DFT results

KZn(CO3)F [P-6c2, no. 188] by r2SCAN => upper limit of the phonon spectrum 1553 1/cm, highest zone-center longitudinal optical phonon frequency 1553 1/cm, average phonon frequency 445 1/cm, Debye temperature from the mean phonon frequency 854 K, maximum phonon gap 339 1/cm, ZPVE 82.8 meV atom⁻¹
KAgF3 [Pnma] by r2SCAN (remark: may be too low, without LO-TO splitting) => upper limit of the phonon spectrum 457 1/cm
Gd3SbO3 [C2/m, no. 12] by r2SCAN => upper limit of the phonon spectrum 562 1/cm, highest zone-center longitudinal optical phonon frequency 547 1/cm, average phonon frequency 225 1/cm, Debye temperature from the mean phonon frequency 431 K, maximum phonon gap 16 1/cm, ZPVE 41.8 meV atom⁻¹
YNiAl4Ge2 [R-3m, no. 166] by r2SCAN => upper limit of the phonon spectrum 373 1/cm, average phonon frequency 220 1/cm, Debye temperature from the mean phonon frequency 422 K, maximum phonon gap 0 1/cm, ZPVE 41.0 meV atom⁻¹, constant-volume specific heat capacity at 298 K 0.449 J/g·K
MgBeTe2 [I-42d] by r2SCAN+rVV10 => upper limit of the phonon spectrum 464 1/cm, average phonon frequency 214 1/cm, Debye temperature from the mean phonon frequency 410 K, maximum phonon gap 99 1/cm, ZPVE 39.8 meV atom⁻¹, constant-volume specific heat capacity at 298 K 0.308 J/g·K
Ni3Sn-type LaAl3 [P63/mmc] by r2SCAN => upper limit of the phonon spectrum 330 1/cm, average phonon frequency 202 1/cm, Debye temperature from the mean phonon frequency 387 K, maximum phonon gap 16 1/cm, ZPVE 37.5 meV atom⁻¹, constant-volume specific heat capacity at 298 K 0.416 J/g·K
CsCrV2O7 [P2/c, no. 13] by r2SCAN+U => upper limit of the phonon spectrum 1035 1/cm, average phonon frequency 392 1/cm, Debye temperature from the mean phonon frequency 751 K, maximum phonon gap 111 1/cm, ZPVE 72.8 meV atom⁻¹, constant-volume specific heat capacity at 298 K 0.505 J/g·K
B1 cadmium monosulfide by r2SCAN => upper limit of the phonon spectrum 278 1/cm, highest zone-center longitudinal optical phonon frequency 268 1/cm, average phonon frequency 142 1/cm, Debye temperature from the mean phonon frequency 272 K, maximum phonon gap 0 1/cm, ZPVE 26.4 meV atom⁻¹; vs expt.: CdS (wurtzite, P63mc): zone-centre LO phonon 37.7 meV (4 K), Debye temperature 215 K (calorimetric, low-temperature limit)
Rb2Zn3S4 [Ibam, no. 72] by r2SCAN => upper limit of the phonon spectrum 337 1/cm, average phonon frequency 165 1/cm, Debye temperature from the mean phonon frequency 316 K, maximum phonon gap 22 1/cm, ZPVE 30.7 meV atom⁻¹, constant-volume specific heat capacity at 298 K 0.424 J/g·K
SrPd2Ge2 [I4/mmm] by r2SCAN => upper limit of the phonon spectrum 197 1/cm, average phonon frequency 125 1/cm, Debye temperature from the mean phonon frequency 240 K, maximum phonon gap 20 1/cm, ZPVE 23.3 meV atom⁻¹, constant-volume specific heat capacity at 298 K 0.270 J/g·K
arsenopyrite-type FeAsSe by r2SCAN => upper limit of the phonon spectrum 374 1/cm, highest zone-center longitudinal optical phonon frequency 374 1/cm, average phonon frequency 227 1/cm, Debye temperature from the mean phonon frequency 435 K, maximum phonon gap 0 1/cm, ZPVE 42.2 meV atom⁻¹
Ba4Ga4SnSe12 [P-421c, no. 114] by r2SCAN+rVV10 => upper limit of the phonon spectrum 286 1/cm, highest zone-center longitudinal optical phonon frequency 286 1/cm, average phonon frequency 133 1/cm, Debye temperature from the mean phonon frequency 256 K, maximum phonon gap 43 1/cm, ZPVE 24.8 meV atom⁻¹
ZnP2N4 [R-3, no. 148] by r2SCAN => upper limit of the phonon spectrum 1226 1/cm, highest zone-center longitudinal optical phonon frequency 1226 1/cm, average phonon frequency 576 1/cm, Debye temperature from the mean phonon frequency 1106 K, maximum phonon gap 47 1/cm, ZPVE 107.2 meV atom⁻¹
Ba2InGaS5 [Cmc21, no. 36] by r2SCAN+rVV10 => upper limit of the phonon spectrum 393 1/cm, highest zone-center longitudinal optical phonon frequency 393 1/cm, average phonon frequency 174 1/cm, Debye temperature from the mean phonon frequency 334 K, maximum phonon gap 28 1/cm, ZPVE 32.4 meV atom⁻¹
CrB-type ZrAl by r2SCAN => upper limit of the phonon spectrum 394 1/cm, average phonon frequency 214 1/cm, Debye temperature from the mean phonon frequency 410 K, maximum phonon gap 25 1/cm, ZPVE 39.8 meV atom⁻¹, constant-volume specific heat capacity at 298 K 0.382 J/g·K
MgCdTe2 [Pm, no. 6] by r2SCAN+rVV10 => upper limit of the phonon spectrum 295 1/cm, highest zone-center longitudinal optical phonon frequency 283 1/cm, average phonon frequency 128 1/cm, Debye temperature from the mean phonon frequency 246 K, maximum phonon gap 43 1/cm, ZPVE 23.9 meV atom⁻¹
MgSiAsP [I212121, no. 24] by r2SCAN => upper limit of the phonon spectrum 492 1/cm, highest zone-center longitudinal optical phonon frequency 492 1/cm, average phonon frequency 262 1/cm, Debye temperature from the mean phonon frequency 502 K, maximum phonon gap 12 1/cm, ZPVE 48.6 meV atom⁻¹
thio-LISICON Li4GeS4 by r2SCAN => upper limit of the phonon spectrum 487 1/cm, highest zone-center longitudinal optical phonon frequency 487 1/cm, average phonon frequency 256 1/cm, Debye temperature from the mean phonon frequency 491 K, maximum phonon gap 6 1/cm, ZPVE 47.6 meV atom⁻¹
CuAu3 [Pm-3m] by r2SCAN => upper limit of the phonon spectrum 183 1/cm, average phonon frequency 95 1/cm, Debye temperature from the mean phonon frequency 183 K, maximum phonon gap 0 1/cm, ZPVE 17.8 meV atom⁻¹, constant-volume specific heat capacity at 298 K 0.149 J/g·K
YCo3O6 [C2/m, no. 12] by r2SCAN+U => upper limit of the phonon spectrum 713 1/cm, highest zone-center longitudinal optical phonon frequency 713 1/cm, average phonon frequency 436 1/cm, Debye temperature from the mean phonon frequency 836 K, maximum phonon gap 29 1/cm, ZPVE 81.1 meV atom⁻¹
Mn6Ni16Si7 [Fm-3m] by r2SCAN => upper limit of the phonon spectrum 478 1/cm, average phonon frequency 230 1/cm, Debye temperature from the mean phonon frequency 442 K, maximum phonon gap 51 1/cm, ZPVE 42.8 meV atom⁻¹, constant-volume specific heat capacity at 298 K 0.440 J/g·K
FeCo3 [P4/mmm, no. 123] by r2SCAN => upper limit of the phonon spectrum 314 1/cm, average phonon frequency 219 1/cm, Debye temperature from the mean phonon frequency 419 K, maximum phonon gap 0 1/cm, ZPVE 40.7 meV atom⁻¹, constant-volume specific heat capacity at 298 K 0.389 J/g·K
RbLiTeO3·2H2O [P1, no. 1] by r2SCAN => upper limit of the phonon spectrum 3278 1/cm, highest zone-center longitudinal optical phonon frequency 3278 1/cm, average phonon frequency 772 1/cm, Debye temperature from the mean phonon frequency 1482 K, maximum phonon gap 1364 1/cm, ZPVE 143.7 meV atom⁻¹
NaH6TeO6F [R3] by r2SCAN+rVV10 => upper limit of the phonon spectrum 3369 1/cm, highest zone-center longitudinal optical phonon frequency 3366 1/cm, average phonon frequency 875 1/cm, Debye temperature from the mean phonon frequency 1679 K, maximum phonon gap 1344 1/cm, ZPVE 162.8 meV atom⁻¹
Y2CuB4O10 [P21/c] by r2SCAN => upper limit of the phonon spectrum 1283 1/cm, highest zone-center longitudinal optical phonon frequency 1268 1/cm, average phonon frequency 551 1/cm, Debye temperature from the mean phonon frequency 1057 K, maximum phonon gap 0 1/cm, ZPVE 102.5 meV atom⁻¹
La5Pd2O12 [C2/m, no. 12] by r2SCAN (remark: may be too low, without LO-TO splitting) => upper limit of the phonon spectrum 611 1/cm
SrZnOTe [P63mc, no. 186] by r2SCAN => upper limit of the phonon spectrum 584 1/cm, average phonon frequency 184 1/cm, Debye temperature from the mean phonon frequency 353 K, maximum phonon gap 154 1/cm, ZPVE 34.2 meV atom⁻¹, constant-volume specific heat capacity at 298 K 0.308 J/g·K
K2(HCO3)F·H2O [P21/m, no. 11] by r2SCAN => upper limit of the phonon spectrum 3523 1/cm, highest zone-center longitudinal optical phonon frequency 3523 1/cm, average phonon frequency 762 1/cm, Debye temperature from the mean phonon frequency 1462 K, maximum phonon gap 1165 1/cm, ZPVE 141.7 meV atom⁻¹
LaYO2Te [I4mm, no. 107] by r2SCAN => upper limit of the phonon spectrum 557 1/cm, highest zone-center longitudinal optical phonon frequency 543 1/cm, average phonon frequency 235 1/cm, Debye temperature from the mean phonon frequency 450 K, maximum phonon gap 63 1/cm, ZPVE 43.7 meV atom⁻¹
Li7VN4 [P42/nmc] by r2SCAN => upper limit of the phonon spectrum 851 1/cm, highest zone-center longitudinal optical phonon frequency 851 1/cm, average phonon frequency 452 1/cm, Debye temperature from the mean phonon frequency 867 K, maximum phonon gap 25 1/cm, ZPVE 84.1 meV atom⁻¹
KGd2CuS4 [Cmcm] by r2SCAN => upper limit of the phonon spectrum 328 1/cm, highest zone-center longitudinal optical phonon frequency 327 1/cm, average phonon frequency 171 1/cm, Debye temperature from the mean phonon frequency 328 K, maximum phonon gap 29 1/cm, ZPVE 31.8 meV atom⁻¹
SrCrTeO6 [P312] by r2SCAN => upper limit of the phonon spectrum 741 1/cm, average phonon frequency 385 1/cm, Debye temperature from the mean phonon frequency 738 K, maximum phonon gap 28 1/cm, ZPVE 71.6 meV atom⁻¹, constant-volume specific heat capacity at 298 K 0.453 J/g·K